* S substituting for Ni at the Σ5 (310)[001] symmetric tilt grain boundary in CsCl-type NiAl, substituting for Ni 1.4 Å from the boundary plane, one solute atom per 0.78 nm²: DFT-r2SCAN (remark: not checked against measurements) E$_{seg}$ relative to a substitutional site in bulk NiAl (negative if bound) -0.93 eV